Calculated properties

r2SCAN+rVV10 run on Ag2SiSe3 (space group Cmc21) finished: E(VB) − E(VB−1) = 0.20 eV